Simulation summary

crystal	space group	case	method	remark	result
Zn₇S₄Te₃	No. 160	Te-site Sb (Sb_Te) (site 1 of 3), 1 out of 9	r²SCAN	-	substitution energy 1.4 eV
Ge₃Si₆C	No. 160	-	r²SCAN	-	formation energy 0.2 eV per atom
molybdenum cobalt germanide (MoCoGe₄)	No. 26	neutral Mo vacancy (V_Mo), 24-atom cell, chemical potentials of the pure elements	r²SCAN	-	formation energy 1.6 eV
orthorhombic perovskite lead zirconate	No. 55	Pb-site Sb (Sb_Pb) (8-fold site), 1 out of 8	LDA	doubtful: it includes the strain energy of another functional's geometry	substitution energy 1.9 eV
intermetallic MgSn₂	No. 189	Mg-site In (In_Mg), 1 out of 12	MACE-MPA-0 (machine-learned potential)	-	substitution energy 0.2 eV
C40 vanadium disilicide	-	-	GGA-PBEsol	-	density of states within about 0.2 eV of the Fermi level 0.587 states/eV per atom
intermetallic Hf₂V₃Pt	No. 166	Pt-site Pd (Pd_Pt), 1 out of 4	vdW-DF2	-	density of states within about 0.4 eV of the Fermi level 0.979 states/eV per atom
β-MoGe2	I4/mmm	Hf substituting for Mo, 1 in 16	GGA-PBEsol	-	density of states within about 0.4 eV of the Fermi level 0.300 states/eV per atom
intermetallic Ca₂AuGa	No. 38	-	HSE	-	density of states within about 0.2 eV of the Fermi level 0.668 states/eV per atom; mean Fermi velocity 5.283 10⁵ m/s
intermetallic VRh₂Pt	No. 40	(100) facet, 6.5-Å-thick slab	r²SCAN	-	mean distance to the nearest neighbour 2.569 Å; distance between the film's outermost nuclei 4.391 Å; shortest distance between two atoms 2.540 Å
intermetallic Zr₄PtAg	No. 123	Pt-site Cu (Cu_Pt), 1 out of 4	HSE	-	substitution energy 2.0 eV
BiAsSe3	-	neutral Se vacancy (next to 3 Bi) in a sheet, 45-atom cell, from the pure elements	MACE-MPA-0 (machine-learned potential)	-	formation energy 0.8 eV
intermetallic Hf₄FeZn	No. 123	-	GGA-PBEsol	-	elastic constant C33 169.6 GPa; elastic constant C44 68.54 GPa; Poisson's ratio (Hill average) 0.304; longitudinal speed of sound in a polycrystal 4.060 km/s; transverse speed of sound in a polycrystal 2.154 km/s; elastic Debye temperature 273.7 K
trirutile Ta₂VO₆	-	Ta-site Mo (Mo_Ta), 1 out of 8	r2SCAN+rVV10	not the ground state	substitution energy 3.3 eV
AgNCO	No. 11	O-site As (As_O), 1 out of 8	HSE06+D3(BJ)	-	computed widest gap near the Fermi level 1.950 eV; computed gap between filled and empty levels 0.950 eV; net spin moment of the cell 1 μB; largest spin moment on one atom 0.286 μB
iridium platinum germanide (IrPt₃Ge₄)	No. 6	neutral Ir vacancy (V_Ir), 32 atoms per supercell	r2SCAN+D3(BJ)-ATM+SOC	-	density of states within about 0.4 eV of the Fermi level 0.254 states/eV per atom